1. the gas-phase dissociative electron attachment e⁻ + GaEt → Ga + C2H5⁻: r²SCAN-D4//ωB97X-D3(BJ) (remark: not checked against measurements) thermodynamic threshold (T = 0 K) 2.65 eV
2. OH-terminated α-cristobalite SiO2(101) bearing 4.9 single Si–OH groups per square nanometer, C atom (in a molecule with no bond to the surface; bonded to 3 C and Hf; one of 2 alike) of intact adsorbed Hf(MeCp)2Me(OMe), areal coverage of 0.61 per square nanometer: PBEsol ΔSCF on r²SCAN+rVV10 geometries (remark: not checked against measurements) core-level C 1s binding-energy shift (relative to C bonded to 3 C and Hf in gaseous Hf(MeCp)2Me(OMe)) 0.08 eV